First-principles data

- gaseous propionic acid (EtCOOH), C atom (bonded to 2 H and 2 C), isolated molecule: HSE06 ΔSCF on r2SCAN+rVV10 geometries vacuum-referenced C 1s core-level binding energy calibrated against one experimental peak 291.48 eV, C 1s binding energy shift relative to C bonded to 4 H in gas-phase CH<sub>4</sub> 0.64 eV
- dehydrated amorphous SiO<sub>2</sub> with strained, exposed Si sites and 1.4 free OH/nm², C atom (bonded to H, O and C) of intact adsorbed benzaldehyde, θ = 0.69 nm⁻²: PBEsol ΔSCF on r2SCAN+rVV10 geometries (remark: its lab check passed, but had no case like this; one small patch, and a learned potential made the glass; the surface is metastable, as it has a lower form; at best metastable, as a reacted form is lower; less sure, as electrons probably drifted into a level that the hole pulls down) C 1s binding energy (referenced to the vacuum level of the adsorbate-free surface, calibrated to one measured line) 293.51 eV
- β-Si<sub>3</sub>N<sub>4</sub>(0001) surface with 6.0 NH<sub>2</sub> and 6.0 NH groups per nm², C atom (in C7H13N2Zr; bonded to 3 H and N; one of 2 alike) of the adsorbed product of the step N-Zr(C5H5)(NMe2)2* + NH3 → N-Zr(C5H5)(NH2)(NMe2)* + HNMe2 (earlier: ZrCp(NMe2)3 binds at N-H and loses NMe2 as HNMe2), θ = 0.67 nm⁻²: r2SCAN ΔSCF on r2SCAN+rVV10 geometries (remark: its lab check passed, but had no case like this; the product may have lower forms) C 1s binding energy (referenced to the vacuum level of the adsorbate-free surface, calibrated to one measured line) 289.72 eV
- bare amorphous InGaZnO<sub>4</sub> substrate, C atom (in CH3; bonded to 3 H, and to In of the surface) of reacted (3-dimethylaminopropyl)dimethylindium (split into C6H15InN (on O) and CH3 (on In)), θ = 0.86 nm⁻²: r2SCAN ΔSCF on r2SCAN+rVV10 geometries (remark: its lab check passed, but had no case like this; one small patch, and a learned potential made the glass; other products may be lower) C 1s binding energy (referenced to the vacuum level of the adsorbate-free surface, calibrated to one measured line) 289.50 eV
- clean RuAl(110) surface, C atom (bonded to H and 2 C, and to 2 Ru and Al of the surface; one of 3 alike) of intact adsorbed NiCp2, θ = 1.00 nm⁻²: PBEsol ΔSCF on r2SCAN+rVV10 geometries (remark: its lab check passed, but had no case like this; partly dissociated, with a bond stretched by over 18%) C 1s binding energy (referenced to the Fermi level, calibrated to one measured line) 284.89 eV
- amorphous HfO<sub>2</sub> with 6.7 OH groups/nm², C atom (bonded to O and 2 C) of intact adsorbed hexafluoroacetylacetone (enol), θ = 0.84 nm⁻²: PBEsol ΔSCF on r2SCAN+rVV10 geometries (remark: its lab check passed, but had no case like this; one small patch, and a learned potential made the glass; at best metastable, as a reacted form is lower; a bond of the surface opens) C 1s binding energy (referenced to the vacuum level of the adsorbate-free surface, calibrated to one measured line) 291.77 eV
- amorphous Al<sub>2</sub>O<sub>3</sub> with 7.2 OH groups/nm², C atom (bonded to 2 H, O and C) of intact adsorbed BuOH, θ = 0.90 nm⁻²: r2SCAN ΔSCF on r2SCAN+rVV10 geometries (remark: one small patch, and a learned potential made the glass; the surface is metastable, as it has a lower form) C 1s binding energy (referenced to the vacuum level of the adsorbate-free surface, calibrated to one measured line) 292.40 eV
- p(2×2) asymmetric-dimer reconstruction of clean Si(100), C atom (bonded to H, C and S, and to Si of the surface; one of 2 alike) of intact adsorbed thiophene, θ = 0.85 nm⁻²: r2SCAN ΔSCF on r2SCAN+rVV10 geometries (remark: its lab check passed, but had no case like this) C 1s binding energy (referenced to the vacuum level of the adsorbate-free surface, calibrated to one measured line) 289.63 eV
- gaseous bis(1-dimethylamino-2-propoxo)nickel (Ni(dmap)2), C atom (bonded to H, O and 2 C; one of 2 alike), one molecule in free space: PBEsol ΔSCF on r2SCAN+rVV10 geometries (remark: its lab check passed, but lacked some of these elements) vacuum-referenced C 1s core-level binding energy calibrated against one experimental peak 291.07 eV, C 1s binding energy shift relative to C bonded to 4 H in gas-phase CH<sub>4</sub> 0.23 eV
- gaseous (cyclopentadienyl)tris(dimethylamido)zirconium (ZrCp(NMe2)3), C atom (bonded to 3 H and N; one of 6 alike), one molecule in free space: RPBE ΔSCF on r2SCAN+rVV10 geometries (remark: its lab check passed, but lacked some of these elements) vacuum-referenced C 1s core-level binding energy calibrated against one experimental peak 290.71 eV, C 1s binding energy shift relative to C bonded to 4 H in gas-phase CH<sub>4</sub> -0.13 eV
- bare Ru(0001), C atom (in C14H17Ru; bonded to 2 H and 2 C; one of 2 alike) of the adsorbed product of the step Ru(EtCp)2 → C14H17Ru* + H* (Ru(EtCp)2 dissociates at a C-H bond of an ethyl's CH3), coverage 0.99 per nm²: PBEsol ΔSCF on r2SCAN+rVV10 geometries (remark: its lab check passed, but had no case like this; the product may have lower forms; the hole is probably overscreened in this small cell; a charge-transfer final state, so the main line may lie higher) C 1s binding energy (referenced to the Fermi level, calibrated to one measured line) 286.13 eV
- bare Rh(111) slab, C atom (bonded to 2 H, C and S) of intact adsorbed EtSH, θ = 1.01 nm⁻²: r2SCAN ΔSCF on r2SCAN+rVV10 geometries (remark: its lab check passed, but had no case like this; at best metastable, as a reacted form is lower) C 1s binding energy (referenced to the Fermi level, calibrated to one measured line) 285.04 eV